Calculated properties

Within DFT-PBEsol, CoCuW2P4 (P-3m1) is found to have a lowest optical phonon at the zone centre (negative if imaginary) of 87.67 cm⁻¹, a resistivity from phonons at 300 K (in the basal plane) of 25.14 μΩ cm, a resistivity from phonons at 300 K (along c) of 78.51 μΩ cm, an electron-phonon coupling constant λ of 0.388 and an electrons' mean free path at 300 K of 5.519 nm.

TaNbCrRu (P4mm) was studied in DFT-PBEsol, where its lowest optical phonon at the zone centre (negative if imaginary) equals 112.4 cm⁻¹.